## Zn single atom on pristine 1T-phase PtSe₂ monolayer, free-standing
r2SCAN+rVV10 results
remark: this method missed its lab check; may not be converged
maximum binding energy over all sites, relative to the free atom (positive = bound): 0.89 eV
energy at the top of the pass-through barrier, relative to the atom far from the sheet: 1.17 eV
relative energy of the deepest site (zero: Zn atom in its bulk): 0.80 eV
formation energy of the pass-through transition state, referenced to bulk Zn: 2.86 eV